Relaxed structures from a DFT study of the Ga vacancy at the Ga core of the 30° Shockley partial in GaP (F-43m)

They can include metastable forms and reference structures, such as a clean host or a free molecule. Learned potentials proposed many of the starting structures, and made any amorphous part.

The defect in the dipole's cell (Ga287P288, net moment 1 μB), relaxed in r2SCAN:
575
Lattice="20.6184 -18.908 0.9328 19.5518 18.908 -0.8187 0 0 15.4207" pbc="T T T"
P 12.012 9.053 -0.338
Ga 27.626 9.811 -0.273
P 16.532 5.901 -0.168
Ga 25.444 6.668 -0.187
P 18.737 9.037 -0.155
P 25.412 9.025 -0.198
Ga 14.255 9.838 -0.222
P 14.277 12.207 -0.203
P 21.074 2.742 -0.05
Ga 16.598 3.544 -0.1
Ga 23.294 3.525 -0.071
P 23.225 5.885 -0.134
Ga 18.765 6.678 -0.136
Ga 20.966 9.816 -0.15
P 20.966 12.176 -0.122
Ga 16.52 12.982 -0.131
Ga 23.187 12.957 -0.148
P 16.578 15.344 -0.053
P 23.209 15.317 -0.08
Ga 18.822 16.136 -0.028
P 12.47 -0.443 0.144
P 18.973 -0.397 0.078
P 25.774 -0.377 0.095
Ga 14.626 0.398 0.061
Ga 21.193 0.383 0.07
Ga 28.054 0.406 0.134
Ga 19.104 -2.755 0.183
Ga 12.492 -2.81 0.279
Ga 25.85 -2.732 0.265
P 28.169 -6.66 0.4
Ga 10.315 -6.065 0.448
P 30.413 -3.413 0.422
Ga 30.4 -5.799 0.495
P 10.345 -3.749 0.454
P 8.072 -6.752 0.569
Ga 5.862 -2.794 0.683
Ga 32.663 -2.574 0.781
P 5.905 -0.415 0.818
Ga 3.756 0.423 0.92
P 39.628 -0.403 1.053
P 32.743 -0.2 1.07
Ga 37.418 0.398 1.106
P 4.06 2.772 1.148
Ga 6.329 3.543 1.216
P 6.386 5.906 1.319
Ga 33.171 3.595 1.391
P 33.207 5.948 1.456
Ga 8.639 6.667 1.504
P 9.213 -0.605 1.615
P 10.986 2.698 1.629
P 31.04 2.698 1.566
Ga 28.774 6.693 1.612
P 28.751 9.047 1.633
Ga 10.892 9.872 1.564
Ga 13.213 3.534 1.74
P 13.161 5.897 1.664
P 26.563 5.897 1.732
Ga 15.399 6.685 1.744
P 15.382 9.049 1.717
Ga 24.3 9.807 1.737
Ga 26.622 3.536 1.783
P 19.884 5.89 1.8
Ga 22.109 6.669 1.791
P 22.078 9.029 1.774
Ga 17.619 9.826 1.769
P 17.632 12.188 1.796
P 24.293 12.165 1.761
Ga 19.864 12.971 1.815
P 17.724 2.749 1.851
P 24.413 2.74 1.859
Ga 19.95 3.531 1.863
P 19.913 15.332 1.89
Ga 22.141 16.129 1.875
P 15.651 -0.399 2.041
P 22.34 -0.402 1.997
Ga 11.303 0.374 1.997
Ga 17.864 0.393 2.003
Ga 24.564 0.378 1.97
P 18.017 -16.138 2.102
Ga 20.238 -15.342 2.077
P 20.237 -3.541 2.117
Ga 15.777 -2.759 2.138
Ga 22.464 -2.759 2.124
P 29.252 -0.229 2.101
P 20.301 -12.98 2.157
Ga 15.871 -12.185 2.206
Ga 22.531 -12.193 2.171
P 15.869 -9.828 2.238
P 22.555 -9.829 2.203
Ga 18.09 -9.042 2.199
P 18.068 -6.684 2.188
P 24.789 -6.678 2.23
Ga 20.292 -5.9 2.177
P 13.572 -3.564 2.223
P 27.007 -3.507 2.222
Ga 24.791 -9.042 2.25
Ga 13.611 -5.925 2.261
Ga 27.027 -5.871 2.301
Ga 9.189 -2.895 2.305
Ga 29.224 -2.574 2.274
P 29.279 -9.86 2.398
Ga 11.419 -9.084 2.365
P 11.404 -6.733 2.395
P 31.523 -6.654 2.449
Ga 6.957 -5.969 2.508
Ga 33.765 -5.869 2.631
P 6.974 -3.616 2.557
Ga 7.212 0.389 2.627
P 33.804 -3.492 2.691
Ga 36.072 -2.75 2.804
P 2.728 -0.409 2.853
Ga 0.529 0.404 2.903
P 36.228 -0.384 2.99
Ga 34.004 0.439 2.955
P 7.5 2.709 3.132
P 34.256 2.788 3.297
Ga 32.096 6.697 3.403
Ga 9.78 3.447 3.481
Ga 29.895 3.544 3.452
P 9.775 5.837 3.463
P 29.884 5.911 3.515
P 12.012 9.05 3.517
Ga 12.013 6.67 3.566
Ga 14.251 9.847 3.627
Ga 27.635 9.819 3.571
P 14.265 12.221 3.64
P 14.351 2.744 3.71
P 27.708 2.742 3.718
P 16.527 5.894 3.687
P 23.229 5.888 3.717
Ga 18.761 6.674 3.719
Ga 25.447 6.676 3.661
P 18.738 9.036 3.699
P 25.417 9.034 3.654
Ga 20.968 9.818 3.705
P 20.977 12.181 3.731
Ga 16.511 12.984 3.719
Ga 23.203 12.966 3.705
Ga 27.82 0.362 3.797
P 21.076 2.743 3.8
Ga 16.589 3.533 3.758
Ga 23.292 3.527 3.774
P 16.561 15.347 3.793
P 23.255 15.332 3.771
Ga 18.803 16.135 3.824
P 19.006 -0.401 3.923
P 25.62 -0.41 3.949
Ga 14.475 0.393 3.938
Ga 21.215 0.386 3.909
P 21.335 -16.138 3.999
Ga 16.916 -15.339 4.045
Ga 23.573 -15.341 4.015
Ga 19.115 -2.759 4.035
P 12.231 -0.419 4.041
P 16.966 -12.977 4.122
P 23.642 -12.98 4.102
Ga 19.188 -12.191 4.092
P 19.2 -9.83 4.125
Ga 21.429 -9.046 4.127
P 21.411 -6.687 4.113
Ga 16.951 -5.909 4.117
Ga 23.644 -5.907 4.141
P 16.9 -3.55 4.061
P 23.59 -3.55 4.077
Ga 12.439 -2.774 4.138
Ga 25.823 -2.76 4.105
Ga 25.884 -12.199 4.17
P 25.915 -9.833 4.191
Ga 14.755 -9.061 4.177
P 14.736 -6.704 4.172
P 12.542 -9.864 4.258
Ga 28.157 -9.045 4.3
P 28.166 -6.669 4.255
Ga 10.26 -5.909 4.31
Ga 30.404 -5.838 4.347
P 10.221 -3.516 4.323
P 30.416 -3.455 4.257
P 8.063 -6.732 4.421
Ga 5.935 -2.795 4.532
Ga 32.684 -2.747 4.639
P 6.186 -0.427 4.628
Ga 3.938 0.395 4.741
P 32.943 -0.384 4.943
P 39.546 -0.402 4.903
Ga 37.335 0.406 4.946
P 4.091 2.758 4.993
Ga 6.348 3.531 5.057
P 6.395 5.898 5.163
Ga 30.921 0.607 5.33
Ga 33.203 3.611 5.252
P 33.202 5.955 5.323
P 30.975 2.894 5.44
Ga 8.644 6.663 5.352
Ga 10.893 9.862 5.421
P 10.945 2.673 5.509
P 13.15 5.88 5.524
Ga 28.766 6.689 5.46
P 28.75 9.044 5.477
Ga 13.195 3.51 5.605
Ga 26.599 3.543 5.63
P 26.555 5.9 5.586
Ga 15.391 6.677 5.597
Ga 22.11 6.667 5.644
P 15.377 9.044 5.566
P 22.077 9.026 5.629
Ga 17.617 9.823 5.62
Ga 24.299 9.803 5.592
P 17.632 12.186 5.642
P 24.288 12.159 5.622
P 17.729 2.749 5.703
P 24.395 2.743 5.714
Ga 19.954 3.53 5.716
P 19.886 5.889 5.654
Ga 19.865 12.971 5.663
P 19.917 15.334 5.729
Ga 22.146 16.134 5.712
P 15.672 -0.405 5.838
P 28.935 -0.404 5.836
Ga 17.878 0.393 5.825
Ga 24.501 0.385 5.846
Ga 20.225 -15.342 5.934
P 22.299 -0.408 5.866
P 17.997 -16.139 5.961
P 20.291 -12.981 6.012
Ga 22.522 -12.191 6.028
P 18.063 -6.686 6.049
Ga 20.288 -5.904 6.035
P 13.575 -3.57 6.044
P 20.229 -3.546 5.979
Ga 15.779 -2.763 5.977
Ga 22.453 -2.764 5.983
Ga 11.177 0.364 6.047
Ga 15.868 -12.182 6.065
P 15.866 -9.826 6.099
P 22.548 -9.831 6.058
Ga 18.088 -9.044 6.058
Ga 24.785 -9.05 6.108
P 24.779 -6.687 6.085
Ga 13.615 -5.93 6.1
P 26.982 -3.533 6.076
Ga 29.233 -2.745 6.139
Ga 11.418 -9.09 6.184
P 11.407 -6.74 6.184
Ga 27.018 -5.898 6.159
P 29.28 -9.865 6.251
P 31.525 -6.667 6.31
Ga 6.952 -5.981 6.373
Ga 9.157 -2.893 6.373
Ga 33.772 -5.897 6.504
P 6.95 -3.632 6.45
P 33.811 -3.527 6.585
P 2.751 -0.401 6.635
Ga 36.075 -2.764 6.666
Ga 0.542 0.404 6.697
Ga 7.084 0.407 6.679
P 36.224 -0.395 6.871
Ga 34.015 0.434 6.975
P 7.463 2.736 7.008
P 9.157 -0.6 7.06
P 34.231 2.79 7.173
Ga 9.757 3.465 7.35
P 9.766 5.848 7.321
Ga 32.09 6.727 7.273
Ga 29.86 3.61 7.418
P 29.87 5.957 7.386
Ga 12.01 6.67 7.423
P 12.013 9.047 7.374
Ga 27.627 9.807 7.422
P 16.532 5.902 7.541
Ga 25.442 6.668 7.524
P 25.412 9.024 7.51
Ga 14.257 9.832 7.484
P 14.279 12.2 7.5
P 14.375 2.744 7.564
P 27.691 2.769 7.57
Ga 16.6 3.544 7.611
Ga 23.288 3.527 7.64
P 23.224 5.885 7.576
Ga 18.766 6.677 7.574
P 18.737 9.037 7.553
Ga 20.966 9.815 7.56
P 20.965 12.176 7.586
Ga 16.523 12.976 7.573
Ga 23.187 12.956 7.561
P 16.583 15.338 7.644
P 23.209 15.316 7.628
Ga 27.813 0.419 7.734
P 21.07 2.742 7.661
Ga 18.826 16.135 7.674
P 21.34 -16.14 7.841
P 18.966 -0.399 7.789
P 25.624 -0.405 7.78
Ga 14.629 0.398 7.772
Ga 21.182 0.383 7.779
Ga 16.905 -15.342 7.906
Ga 23.58 -15.345 7.857
P 23.644 -12.984 7.948
Ga 19.183 -12.194 7.949
P 16.884 -3.543 7.919
P 23.589 -3.549 7.93
Ga 19.102 -2.757 7.893
P 12.473 -0.443 7.855
P 16.959 -12.98 7.98
Ga 25.888 -12.211 8.018
P 19.2 -9.833 7.98
P 25.915 -9.842 8.045
Ga 14.747 -9.049 8.035
Ga 21.428 -9.049 7.984
P 14.722 -6.691 8.031
P 21.412 -6.689 7.969
Ga 16.941 -5.903 7.975
Ga 23.643 -5.908 7.998
Ga 12.493 -2.81 7.989
Ga 25.82 -2.759 7.969
P 12.526 -9.826 8.116
P 28.164 -6.677 8.113
P 30.423 -3.466 8.137
Ga 28.157 -9.054 8.155
Ga 10.316 -6.066 8.156
Ga 30.406 -5.851 8.209
P 10.346 -3.75 8.163
P 8.073 -6.755 8.271
Ga 5.862 -2.796 8.392
Ga 32.692 -2.701 8.521
P 5.906 -0.417 8.524
Ga 3.756 0.421 8.623
P 39.622 -0.403 8.74
Ga 37.413 0.401 8.786
P 32.848 -0.348 8.884
P 4.061 2.77 8.856
Ga 6.33 3.541 8.926
P 6.386 5.903 9.03
Ga 33.161 3.607 9.139
P 33.201 5.954 9.178
Ga 8.639 6.662 9.215
P 9.213 -0.606 9.325
P 10.986 2.697 9.339
P 30.953 2.878 9.321
Ga 28.756 6.728 9.329
P 28.745 9.071 9.34
Ga 10.893 9.859 9.279
P 13.161 5.896 9.377
P 26.558 5.899 9.447
P 15.381 9.048 9.428
Ga 24.302 9.806 9.449
Ga 13.214 3.534 9.451
Ga 26.61 3.538 9.523
P 19.886 5.89 9.512
Ga 15.399 6.685 9.454
Ga 22.112 6.668 9.505
P 22.08 9.028 9.485
Ga 17.619 9.825 9.478
P 17.631 12.187 9.504
P 24.293 12.165 9.471
Ga 19.863 12.971 9.523
P 24.404 2.743 9.576
P 17.727 2.75 9.564
Ga 19.953 3.531 9.578
P 19.913 15.333 9.596
Ga 22.141 16.128 9.583
P 22.318 -0.405 9.716
P 28.876 -0.395 9.662
Ga 11.303 0.373 9.707
Ga 17.869 0.395 9.72
Ga 24.526 0.385 9.705
P 18.009 -16.141 9.808
Ga 20.234 -15.344 9.783
P 20.232 -3.544 9.829
Ga 15.779 -2.757 9.85
Ga 22.456 -2.763 9.84
P 15.655 -0.397 9.754
P 20.296 -12.983 9.866
Ga 15.865 -12.181 9.923
Ga 22.527 -12.198 9.881
P 15.867 -9.825 9.95
P 22.549 -9.836 9.913
Ga 18.088 -9.043 9.911
P 18.065 -6.685 9.899
P 24.775 -6.692 9.94
Ga 20.289 -5.902 9.889
P 13.573 -3.561 9.934
P 26.969 -3.541 9.934
Ga 24.785 -9.054 9.961
Ga 13.613 -5.921 9.972
Ga 27.012 -5.902 10.015
Ga 9.188 -2.896 10.014
Ga 29.2 -2.718 9.986
Ga 30.938 0.621 9.97
P 29.279 -9.866 10.111
Ga 11.42 -9.078 10.078
P 11.405 -6.728 10.105
P 31.532 -6.669 10.168
Ga 6.959 -5.974 10.215
P 6.973 -3.619 10.265
Ga 7.21 0.387 10.336
Ga 33.783 -5.907 10.355
P 33.837 -3.545 10.426
Ga 36.101 -2.774 10.517
P 2.73 -0.41 10.554
Ga 0.532 0.404 10.599
P 36.337 -0.414 10.702
Ga 34.145 0.37 10.784
P 7.499 2.707 10.842
P 34.255 2.757 11.011
Ga 32.1 6.72 11.13
Ga 9.779 3.446 11.192
P 9.774 5.836 11.175
P 29.864 6.012 11.25
P 12.013 9.049 11.233
Ga 29.892 3.689 11.268
Ga 12.012 6.669 11.28
Ga 14.254 9.838 11.345
Ga 27.635 9.823 11.291
P 14.351 2.745 11.421
P 27.734 2.754 11.435
P 16.527 5.895 11.399
P 23.233 5.887 11.433
Ga 18.762 6.676 11.431
Ga 25.451 6.675 11.384
P 18.738 9.037 11.41
P 25.418 9.034 11.368
Ga 20.968 9.819 11.416
P 14.271 12.207 11.368
P 20.976 12.182 11.441
Ga 16.516 12.976 11.435
Ga 23.202 12.967 11.416
P 21.081 2.744 11.518
Ga 16.589 3.534 11.47
Ga 23.298 3.526 11.503
P 16.572 15.335 11.514
P 23.252 15.333 11.482
Ga 18.811 16.132 11.538
P 19.014 -0.398 11.643
Ga 21.227 0.387 11.642
Ga 27.819 0.374 11.627
P 21.336 -16.137 11.703
Ga 23.574 -15.341 11.722
Ga 19.118 -2.756 11.75
P 25.62 -0.405 11.662
Ga 14.476 0.394 11.65
Ga 16.908 -15.344 11.755
P 16.965 -12.98 11.831
P 23.643 -12.98 11.811
Ga 19.187 -12.192 11.802
P 19.2 -9.83 11.835
Ga 21.428 -9.046 11.838
P 21.411 -6.686 11.825
Ga 16.955 -5.903 11.829
P 16.903 -3.545 11.773
P 23.59 -3.548 11.789
Ga 12.439 -2.772 11.848
Ga 25.821 -2.757 11.834
P 12.231 -0.418 11.752
Ga 25.885 -12.198 11.88
P 25.916 -9.832 11.902
Ga 14.76 -9.049 11.89
P 14.739 -6.695 11.884
Ga 23.644 -5.906 11.854
P 12.548 -9.845 11.972
Ga 28.16 -9.042 12.011
P 28.171 -6.665 11.966
Ga 10.26 -5.906 12.022
P 10.221 -3.513 12.034
P 30.44 -3.439 11.972
P 8.062 -6.729 12.135
Ga 30.412 -5.826 12.057
Ga 5.934 -2.798 12.241
P 6.181 -0.427 12.338
Ga 32.738 -2.724 12.361
Ga 3.932 0.395 12.451
Ga 31.031 0.608 12.462
P 39.591 -0.407 12.615
P 33.099 -0.409 12.737
Ga 37.398 0.405 12.67
P 4.089 2.759 12.703
Ga 6.347 3.532 12.767
P 6.395 5.899 12.874
Ga 33.203 3.604 12.973
P 33.216 5.954 13.031
P 31.008 2.864 13.132
Ga 8.644 6.667 13.063
Ga 10.891 9.876 13.133
P 10.944 2.673 13.219
P 13.15 5.88 13.236
Ga 28.764 6.713 13.211
P 28.748 9.062 13.207
Ga 13.194 3.51 13.316
P 26.563 5.893 13.305
Ga 15.392 6.676 13.31
P 15.379 9.042 13.283
P 22.078 9.027 13.34
Ga 17.618 9.823 13.334
Ga 24.299 9.805 13.305
P 24.288 12.161 13.333
P 24.417 2.741 13.436
P 17.73 2.75 13.415
Ga 19.954 3.531 13.43
Ga 26.63 3.528 13.365
P 19.886 5.89 13.365
Ga 22.111 6.668 13.357
P 17.633 12.185 13.36
Ga 19.865 12.971 13.376
P 19.918 15.334 13.447
Ga 22.146 16.135 13.426
P 15.673 -0.403 13.55
P 29.099 -0.323 13.525
Ga 17.879 0.394 13.539
Ga 20.231 -15.338 13.64
P 22.341 -0.399 13.594
Ga 24.565 0.383 13.603
P 18.01 -16.136 13.664
P 20.298 -12.977 13.722
Ga 22.527 -12.186 13.737
Ga 20.293 -5.898 13.748
P 20.237 -3.539 13.691
Ga 15.78 -2.761 13.688
Ga 22.463 -2.757 13.702
Ga 15.874 -12.176 13.776
P 15.873 -9.82 13.809
P 22.553 -9.825 13.769
Ga 18.093 -9.039 13.769
Ga 24.79 -9.041 13.818
P 18.069 -6.68 13.76
P 24.788 -6.677 13.795
Ga 13.616 -5.926 13.812
P 13.575 -3.567 13.755
P 27.003 -3.511 13.785
Ga 29.245 -2.665 13.832
Ga 11.175 0.364 13.757
Ga 11.42 -9.082 13.899
P 11.407 -6.733 13.897
Ga 27.027 -5.875 13.867
P 29.281 -9.86 13.963
P 31.524 -6.649 14.026
Ga 6.951 -5.98 14.087
Ga 9.156 -2.892 14.084
Ga 33.772 -5.884 14.225
P 6.949 -3.631 14.162
P 33.815 -3.52 14.316
Ga 36.082 -2.761 14.383
P 2.756 -0.401 14.354
Ga 0.549 0.405 14.423
Ga 7.081 0.407 14.39
P 36.315 -0.403 14.589
Ga 34.115 0.4 14.727
P 7.462 2.737 14.719
P 9.155 -0.599 14.771
P 34.276 2.781 14.869
P 9.766 5.85 15.031
Ga 32.095 6.725 14.975
Ga 9.756 3.467 15.06
Ga 29.94 3.542 15.124
P 29.895 5.917 15.103
Ga 12.009 6.674 15.133
P 14.373 2.744 15.274
P 27.744 2.754 15.29
P 21.341 -16.137 15.553
Ga 16.922 -15.334 15.612
Ga 23.58 -15.343 15.568
P 16.886 -3.541 15.63
P 23.613 -3.533 15.641
P 16.975 -12.973 15.687
P 23.646 -12.981 15.659
Ga 19.193 -12.186 15.659
Ga 25.89 -12.205 15.729
P 19.208 -9.825 15.691
Ga 14.75 -9.048 15.744
Ga 21.435 -9.039 15.694
P 14.724 -6.69 15.741
P 21.423 -6.679 15.68
Ga 16.943 -5.901 15.685
Ga 23.656 -5.893 15.708
P 12.53 -9.827 15.825
P 25.919 -9.835 15.755
Ga 28.16 -9.039 15.865
